Computed values

At the PBEsol level, the bcc W(110) / 6 atomic planes of Ta-terminated anti-CdI2-type Ta2N(0001) / bcc W(110) junction (bottom-up, matched 9:8:9 in-plane cells, ≤ 2.1% lattice strain, aligned close-packed directions) (remark: the same calculation in r2SCAN missed its lab check; an idealized interface) shows an interfacial adhesion energy of the top W on Ta2N of 6.29 J m⁻².
At the LAK on r2SCAN geometries level, an O vacancy (charge +1; the missing O was bonded to 4 Zn; nearest metals Zn at 1.8 Å, Zn at 2.4 Å, Zn at 2.5 Å, Zn at 2.5 Å and Ga at 3.2 Å) in amorphous Ga-Zn oxide (Ga:Zn = 1:2) (remark: not checked against measurements; a learned potential made the glass; this form is never the stable one in HSE06) shows an In, Ga and H hyperfine-induced ESR width (SD of the full spectrum about its centre) of 2.0 mT, a standard deviation of the complete electron paramagnetic resonance line shape from hyperfine coupling to all indium, gallium and hydrogen nuclei but the single largest contributor of 1.5 mT and a PR_spin (fraction of cell, ≈160 atoms) of 0.052.
According to DD-PBE0 + transition-state theory with r2SCAN prefactors, an O vacancy with two H inside, in amorphous InGaZnO (cation ratio In:Ga:Zn = 4:1:1) (mean of the values at the individual sites) (remark: a learned potential made the glass; not checked against measurements; in r2SCAN it would probably ionise first at some sites) has a base-10 logarithm of the transition-state-theory rate (per second) of the lowest-barrier H hop between metal neighbors, q = 0, 100 °C of 0.8, a base-10 logarithm of the transition-state-theory rate (per second) of the lowest-barrier H hop between metal neighbors, q = 0, 250 °C of 4.3 and a base-10 logarithm of the transition-state-theory rate (per second) of the lowest-barrier H hop between metal neighbors, q = 0, 400 °C of 6.2.
At the transition-state theory on r2SCAN+rVV10 level, the reaction O-H* + HfCp(NMe2)3 → O-Hf(C5H5)(NMe2)2* + HNMe2 (HfCp(NMe2)3 = (cyclopentadienyl)tris(dimethylamido)hafnium) at a full inhibitor layer of methanesulfonic acid (bound by MeSO3H + OH* → CH3SO3* + H2O; 3.4 per nm²), less one molecule per cell, on OH-terminated amorphous SiO2 (4.1 OH nm⁻²) (10 Pa gas pressure, 1.45 nm² cell) (remark: not checked against measurements; a spectator ligand has slipped on or left its metal; an unconfirmed saddle; one patch of a glass that a learned potential made; the slab has a lower form; with estimated vibrations) shows a log10 of the reverse rate constant in s⁻¹ at 250 °C of 10.9.
According to transition-state theory on rev-vdW-DF2//r2SCAN+rVV10, the reaction HfCl4 → HfCl3* + Cl* at a full inhibitor layer of butanethiol (bound by BuSH + OH* → C4H9S* + H2O; 5.7 per nm²) on wurtzite-type CoO(0001) surface with a bridging OH coverage of 5.7 nm⁻² (model of the native oxide of Co) (10 Pa gas pressure, 1.40 nm² cell) (remark: not checked against measurements; a structure isn't fully relaxed; from a constrained structure, not a true saddle; this method nearly closes the oxide's gap; with estimated vibrations) has a log10 of the forward rate constant from the adsorbed state (s⁻¹) at 250 °C of -19.5.
According to r2SCAN-D4//ωB97X-D3(BJ), the gas-phase dissociative electron attachment e⁻ + IrHCl3 → IrCl3⁻ + H (remark: not checked against measurements; a ground state's spin is unsure) has a thermochemical onset at 0 K of -0.44 eV.
According to LAK on r2SCAN geometries, a Zn atom (neighbours O at 1.98, 2.03 and 2.09 Å; H at 1.71 Å; nearest metal Zn at 3.02 Å; 1.71 Å from the defect) at an O vacancy holding one H (charge -1; as H on metal; the missing O was bonded to 1 In, 1 Ga and 1 Zn; nearest metals Zn at 1.8 Å, In at 2.4 Å, Ga at 2.8 Å, In at 2.9 Å and Zn at 3.0 Å) in low-density a-InGaZnO4 (ρ = 5.53 g/cm³) (remark: such values missed their lab check; a learned potential made the glass; metals trap two of the electrons, and in HSE06 such forms are almost never as stable as charge +1; includes a lasting rearrangement of the glass) has a ⁶⁷Zn quadrupole coupling constant (C_Q) of 14.6 MHz and an EFG tensor asymmetry of 0.82.
At the CCSD(T)//ωB97X-D3(BJ) level, the electron-impact fragmentation of SnH3(NCO) gas into the cation SnH2(NCO)⁺ and the atomic anion H⁻ (remark: not checked against measurements) shows a thermochemical onset at 0 K of 10.24 eV.
According to PBE0-D3(BJ)//ωB97X-D3(BJ), gaseous MnMe(CO)3 (name: tricarbonyl(methyl)manganese) (remark: not checked against measurements; the double hybrid and the other functionals disagree; a ground state's spin is unsure) has a vertical electron affinity EA_v of 1.43 eV and an adiabatic electron affinity of 1.81 eV.
At the LC-ωPBE-D3(BJ)/SMD//B3LYP-D4 with no outer waters level, the aqueous conversion of [La(C6H5O7)(H2O)6] (tricapped trigonal prismatic, singlet, ligand bound by 3 carboxyl O, protonated at alcohol O) to [La(C6H5O7)(H2O)6] (tricapped trigonal prismatic, singlet, ligand bound by 1 alcohol OH and 2 carboxyl O, protonated at coordinated alcohol O) (ligand, in any protonation state: citrate) (remark: not checked against measurements) shows a Gibbs energy change under standard-state conditions at 25 °C of -17.9 kJ mol⁻¹.
At the PBE0-D3(BJ)//ωB97X-D3(BJ) level, the reaction PtO(OH)(g) → PtO(g) + OH(g) (remark: not checked against measurements) shows a ΔE_diss(0 K) of 3.35 eV.
At the r2SCAN level, an O atom (bonded to 2 In, 1 Ga and 1 Zn; 4.00 Å from the defect) at interstitial H (charge -1; as a hydroxyl; nearest metals In at 2.4 Å, In at 2.5 Å, In at 2.9 Å, Ga at 2.9 Å and Ga at 3.3 Å) in amorphous In-Ga-Zn oxide (In:Ga:Zn = 3:1:1) (remark: not checked against measurements; a learned potential made the glass; metals trap two of the electrons, and in HSE06 such forms are almost never as stable as charge +1; without the cell's charged background, about 0.2 eV higher per unit of positive charge; with the core hole its sign may differ) shows a ΔEB(O 1s, initial state) with respect to the pristine-film O average of 0.22 eV and a defect-induced initial-state shift in the O 1s binding energy of the same atom of 0.04 eV.
At the harmonic transition-state theory on r2SCAN+rVV10//rev-vdW-DF2 level, H loss from cyclo[CCH2CH2CHCCHCH2CH]* to the surface, giving cyclo[CCCH2CH2CCHCH2CH]* + H*, on Ir(111) (remark: the same calculation in rev-vdW-DF2 missed its lab check on barriers) shows a log10 k_fwd (s⁻¹) at 200 °C of 11.7, a log10 k_fwd (s⁻¹) at 300 °C of 12.0, a log10 k_fwd (s⁻¹) at 400 °C of 12.2 and a common logarithm of the rate constant of the back reaction in s⁻¹ per site, at 300 °C and unit coverages of 7.3.
According to ωB97M-V//r2SCAN+rVV10, SiF2 on OH/H-terminated Si(100)-(2×1), one of each per dimer, with the OH groups all on one side of the dimer row (coverage 0.85 per nm², reacted: SiOHF2 (with OH from the surface, on Si)) (remark: not checked against measurements; other products may be lower) has a ΔE_ads, reactive, from the gas phase (exothermic < 0) of -2.28 eV.
At the PBEsol level, the Ruddlesden-Popper phase Sr2TiO4 with 2 Ba substituted for Sr in a cell of 4 formula units (lowest arrangement found, stress-free, space group Pmma, the ideal Ruddlesden-Popper cell's axes a ≤ b, single domain at 0 K and fixed strain) (remark: the same calculation in r2SCAN+rVV10 missed its lab check) shows a ⟨εs⟩ of 102, a static relative permittivity along the a axis of 142, a static permittivity in the b direction of 142 and a static dielectric constant along c of 21.4.
According to RPBE//r2SCAN+rVV10, the removal of one surface atom as AlO(g) on initially clean NiAl(110) after adsorption of 13.0 O atoms per nm² (0.92 nm² supercell) (remark: not checked against measurements; a rebuilt layer, which a real surface needn't reach; an upper bound; r2SCAN+rVV10's magnetism here may be an artefact) has a ΔE_removal at the most favorable site found, with any ligands drawn from the surface of 6.00 eV.